Computed values

Within DFT-r2SCAN, Zn5S2Te3 (R3m) is found to have an average electron effective mass of 0.16 m_0.
Within revPBE+D3(BJ), InGa5Al2P8 (I-4) is found to have an average electron effective mass of 0.33 m_0.
Within DFT (LDA), Mg3Zn3S2Se3Te (Pm, monoclinic) is found to have an average electron effective mass of 0.14 m_0.
Within r2SCAN+D3(BJ), InAlO3 (Cm, monoclinic) is found to have an average electron effective mass of 0.30 m_0.